DFT results

With optB88-vdW, we obtain for L12 Rh3Ta a calculated bandgap energy of 0.0 eV.

Calculations on CoGa4Rh3 (110) (P4/mmm) (6.3 Å slab) with HSE06 yield a calculated bandgap energy of 0.0 eV.

Calculations on FH2K3 (100) (Immm) (5.8 Å slab) with HSE06 yield a calculated bandgap energy of 3.4 eV.

Calculations on the (001) surface of Zr2InN (Cmcm) (9.2 Å film) with TASK yield a calculated bandgap energy of 0.0 eV.

With HSE12s, we obtain for InScYZn (110) (F-43m) (10.0 Å slab) a calculated bandgap energy of 0.0 eV.

With optB86b-vdW, we obtain for a slab model of the (001) surface of GeTi (≈9 Å thick, Ti → Hf substitution at the outermost Ti sites) a calculated bandgap energy of 0.0 eV.

Calculations on NiAs-type cobalt monoantimonide (11-20) (5.7 Å slab) with PBEsol yield a calculated bandgap energy of 0.0 eV.

With HSE06, we obtain for K2LiInAs2 (Cmce) a calculated bandgap energy of 1.3 eV.